DFT results

HfZr [P-6m2], (11-20) surface, 9.5 Å film by PBEsol -> mean distance to the nearest neighbour 3.008 Å, distance between the film's outermost nuclei 7.689 Å, shortest distance between two atoms 2.972 Å
(0 1 0) WTaSi4 surface [No. 65], thickness t = 8.0 Å by PBEsol -> mean distance to the nearest neighbour 2.535 Å, distance between the film's outermost nuclei 6.404 Å, shortest distance between two atoms 2.514 Å